Computed values

HSE06 run on Rb2AgAlI6 [Fm-3m] finished: calculated min. direct gap = 0.797 eV
PBEsol run on In3P2Sb [No. 156] finished: Voigt–Reuss–Hill shear modulus = 25.10 GPa, Young's modulus E in the Hill approximation = 65.49 GPa, elastic stiffness coefficient c11 = 92.65 GPa, elastic stiffness coefficient c12 = 40.29 GPa, elastic stiffness coefficient c13 = 32.45 GPa, elastic stiffness coefficient c33 = 106.7 GPa
r2SCAN run on Ba2TaSnO6 [No. 123], at 12 GPa finished: atomic volume = 13 Å^3/atom
r2SCAN run on ordered Sn0.5Ge0.5O2 [No. 119], at 5 GPa (remark: without LO-TO splitting) finished: maximum zone-center phonon frequency (no LO-TO splitting) = 850 1/cm
r2SCAN run on Zn2SSe [P3m1], +0.5% biaxial strain in the (0001) plane finished: cell parameter a = 3.920 Å, lattice constant c = 6.394 Å, crystal density = 4.718 g/cm3, avg. NN distance rNN = 2.368 Å, shortest Se–neighbor distance in the first coordination shell = 2.429 Å, longest Se–neighbour distance in the first coordination sphere = 2.457 Å
SevenNet-l3i5 (machine-learned potential) run on Na4OBrI [No. 107] finished: heat of formation = -1.4 eV per atom
MACE-MPA-0 (machine-learned potential) run on Nb3Ru2Mo4 [No. 164] finished: elastic stiffness coefficient c44 = 84.30 GPa, Poisson's ratio from the Hill-averaged bulk and shear moduli = 0.373, aggregate compressional wave velocity VP = 6.165 km s⁻¹, S-wave velocity of the polycrystalline material = 2.778 km s⁻¹, Debye temperature from elastic constants = 369.4 K
r2SCAN run on YScAlN3 [No. 156] finished: lowest Γ-point phonon frequency excluding acoustic modes (imaginary reported as negative) = 146.7 1/cm, κl,avg (300 K) = 6.849 W/m·K, lattice contribution to the thermal conductivity normal to the c axis at 300 K = 6.889 W/m·K, κL along the c axis at 300 K = 6.770 W/m·K, average κL at 300 K (isotopically pure) = 6.850 W/m·K